DFT results

a-InGaZnO4 (cooling rate 270 K/ps), H atom (of a hydroxyl; nearest O at 0.978 and 1.86 Å; its O has Zn at 2.03 Å (which has 4 O), In at 2.21 Å (6 O), In at 2.62 Å (6 O)) at an O vacancy holding two H (charge +2; as one H on metal and a hydroxyl; the missing O was bonded to 1 In, 1 Ga and 2 Zn; nearest metals Ga at 1.8 Å, Zn at 2.1 Å, In at 2.3 Å, Zn at 2.5 Å and Zn at 3.3 Å)
functional: HSE06 on r²SCAN geometries
remark: such values missed their lab check, which had only other elements; a learned potential made the glass
NQCC C_Q for ²H: 0.258 MHz
electric field gradient asymmetry parameter: 0.06